diffusion Monte Carlo on cohesion (with LDA's fixed nodes) run on orthorhombic KHCO2 (potassium methanoate) [Cmcm, No. 63] finished: cohesive energy by diffusion Monte Carlo = 4.64 eV per atom
diffusion Monte Carlo on cohesion (with LDA's fixed nodes) run on triclinic Ba2Te3 [P-1, No. 2] finished: cohesive energy by diffusion Monte Carlo = 3.83 eV per atom
diffusion Monte Carlo on cohesion (with LDA's fixed nodes) run on orthorhombic CaTeO4 (calcium tellurate) [Pbcn, No. 60] finished: cohesive energy by diffusion Monte Carlo = 4.33 eV per atom
diffusion Monte Carlo on cohesion (with LDA's fixed nodes) run on hexagonal K6MgTe4 [P63mc, No. 186] finished: cohesive energy by diffusion Monte Carlo = 2.78 eV per atom